rev-vdW-DF2//r2SCAN+rVV10 gives (diisopropylamino)silane adsorbed on a full inhibitor layer of butanethiol (bound by BuSH → C4H9S* + ½ H2; 5.7 per nm²) on Ru(0001) (clean surface) (surface cell area 1.57 nm²) (remark: not checked against measurements) a molecular adsorption energy (negative if bound) of -0.33 eV. ωB97M-V//r2SCAN+rVV10 gives dicarbonyl(cyclopentadienyl)cobalt adsorbed on a-SiO2 with an OH site density of 4.1 sites/nm² (surface cell area 1.45 nm²) (remark: not checked against measurements; one patch of a glass that a learned potential made; the slab has a lower form) a molecular adsorption energy (negative if bound) of -1.00 eV. HSE06-D3(BJ)//r2SCAN+rVV10 predicts that tetrakis(tert-butoxo)hafnium adsorbed on amorphous Al2O3 with 7.2 OH per nm² (2.22 nm² cell) (remark: not checked against measurements; includes a surface proton's move; one patch of a glass that a learned potential made; the slab has a lower form) has a molecular adsorption energy (negative if bound) of -2.15 eV. optB88-vdW//r2SCAN+rVV10 predicts that HCOOH adsorbed on amorphous Si3N4 with 4.3×10¹⁴ cm⁻² NH2 and 4.3×10¹⁴ cm⁻² NH (surface cell area 1.16 nm²) (remark: not checked against measurements; one patch of a glass that a learned potential made; the slab has a lower form) has a molecular adsorption energy (negative if bound) of -1.01 eV.